Computed values

Hf3Zr3CN3 (#8), bismuth atom occupying a hafnium lattice site (Bi_Hf) (next to 3 N), on 1 of 9 sublattice sites; HSE; density of states within about 0.4 eV of the Fermi energy: 0.290 states/eV per atom
Zr2TiRuN4 (P21/m); EV93; density of states within about 0.4 eV of the Fermi energy: 0.268 states/eV per atom